Computed values

| Compound | Symmetry | Method | Remark | ΔH_mix relative to TaW₂ZrS₈ (Pmm2) and TaW₂ZrSe₈ (Pmm2) [meV per atom] |
|---|---|---|---|---|
| monoclinic TaW₂ZrSe₆S₂ | #6 | DFT-LDA | doubtful: it includes the strain energy of another functional's geometry | 7.273 |
| monoclinic TaW₂ZrSe₅S₃ | #6 | MACE-MPA-0 (machine-learned potential) | doubtful: it includes the strain energy of another functional's geometry | 0.999 |